| formula | space group | system | theory | remark | result |
|---|---|---|---|---|---|
| hcp Ti | - | vacancy-mediated zinc diffusion on the titanium sublattice, path: the lowest for long-range travel within one plane | r²SCAN | a rival form or path lies close; the same calculation in PBEsol missed its lab check | pressure derivative of the migration barrier, dE_m/dP 0.9 Å³; slope of migration energy vs. tensile biaxial strain in the (001) plane -82 meV/%; min. dE_m/dε over orientations (uniaxial stress ∥ [100], tensile ε > 0) -63 meV/%; largest (most positive) strain coefficient of the migration energy among orientations, under uniaxial tension along [100] 49 meV/% |
| N diffusion into the Ru(0001) surface | - | weakest-bound atom of a 10.5 atoms/nm² N adlayer (6 per supercell), from its preferred adsorption site to its preferred subsurface site in the top 2.15 Å, others still adsorbed | rev-vdW-DF2 + harmonic transition-state theory | not checked against measurements; metastable, as a structure with two adatoms bonded lies lower | decimal logarithm of the rate constant k in reciprocal seconds at 200 °C -7.2; decimal logarithm of the rate constant k in reciprocal seconds at 300 °C -3.7; decimal logarithm of the rate constant k in reciprocal seconds at 400 °C -1.2 |
| zinc-blende GaAs | F-43m | K on Ga's site, charge -2, K relaxed off the site, no free-carrier scattering, 1e20 defects/cm³, 300 K, relaxation-time approximation | PBEsol (partly with r2SCAN force constants) + T-matrix and Boltzmann transport | the same calculation in r2SCAN missed its lab check on dopants that give free carriers; the defect's scattering is probably a little low; from a small supercell, whose images affect the defect strongly; rough, as an atom is too loosely held to be harmonic | phonon frequency at 50% cumulative lattice thermal conductivity 1.7 THz; phonon mean free path Λ corresponding to a normalized cumulative thermal conductivity of 50% 44 nm |
| free-standing HfO₂ slab (parent phase: tetragonal P42/nmc, orientation: (112), cation layers: 8) | - | indexed with a = 3.6 Å, b = 3.6 Å, c = 5.2 Å, coverage of 2 H₂O per 36 Å² on each surface | one-shot HSE06 on r2SCAN+rVV10 orbitals and geometries | not checked against measurements | parent-crystal ΔE vs. bulk monoclinic (P21/c) 155.5 meV per cation |
| single F adatom on unpassivated Ti-terminated TiN(111) | - | - | rev-vdW-DF2 | not checked against measurements; the program warned about an electronic state | adsorption energy relative to the free atom (negative = bound) -6.591 eV |
| polar orthorhombic Hf₀.₅Zr₀.₅O₂ (space group 29) with a cation-site Ce fraction of 6.25% | - | (111) film, equibiaxial strain -2%, one SQS realization, cell contents Hf₁₅Zr₁₅Ce₂O₆₄ | GGA-PBEsol | not checked against measurements | a-axis lattice parameter 5.208 Å; b-axis lattice constant 5.033 Å; lattice constant c 5.061 Å |
| uncovered (111) face of copper | - | O atom (in O2; bonded to O, and to Cu of the surface) of reacted O3 (split into O2 (on Cu) and O (on Cu)), adsorbed at an areal density of 1.14/nm² | PBEsol ΔSCF on r2SCAN+rVV10 geometries | other products may be lower | O 1s binding energy (referenced to the Fermi level, calibrated to one measured line) 530.15 eV |
| gaseous SiCl(NH2)3 | - | name: triaminochlorosilane | ωB97M-V//ωB97X-D3(BJ) | not checked against measurements; the ion is at best metastable | AEA (anion consists of loosely bound fragments) -0.94 eV; vertical detachment energy of the anion (weakly bound fragments) 3.05 eV |
| gas-phase reaction BiCl2(NHMe) → BiCl2 + NHMe | - | - | PBE0-D3(BJ) | not checked against measurements | reaction enthalpy for bond cleavage at 298 K 201.5 kJ/mol; reaction entropy at 298 K and 1 bar 168 J/(mol K) |
| Kr + Ba system (two neutral atoms in free space) | - | zero of energy at infinitely separated atoms, lowest electronic state obtained | scalar-relativistic LDA | not checked against measurements | interaction energy ΔE_int at 1.4 Å 64.01 eV; interaction energy ΔE_int at 1.5 Å 46.20 eV; interaction energy ΔE_int at 1.6 Å 32.94 eV; interaction energy ΔE_int at 1.8 Å 16.80 eV; interaction energy ΔE_int at 2 Å 8.509 eV; interaction energy ΔE_int at 2.2 Å 4.199 eV |
| amorphous SiC:H with a hydrogen content of 42 at.% (simulation cell Si₄₀C₄₄H₆₀) | - | one triplet O2 molecule, bottleneck geometry for a single cell: centre to nearest atom of the empty glass 1.3 Å, shortest guest–glass separation O···H 2.06 Å | r2SCAN on r2SCAN+rVV10 geometries | not checked against measurements; the glass is a bond-switching model; the search can miss sites where the gas takes an electron or reacts | activation energy of permeability (peak of the lowest-barrier path across the glass, gas-phase reference) 0.97 eV; Ea for diffusion (highest transition state on the easiest route through the glass vs. the most stable site) 1.00 eV |
| rearranged OH-bearing amorphous InGaZnO₄ slab with 0.9 Br atoms per nm² in place of OH | - | reaction OH(surface) + 1/2 Br2(g) → Br(surface) + 1/2 O2(g) + 1/2 H2(g), 1.16 nm² supercell | RPBE//r2SCAN+rVV10 | not checked against measurements; one patch of a glass that a learned potential made | avg. reaction energy, zero to current coverage 0.78 eV |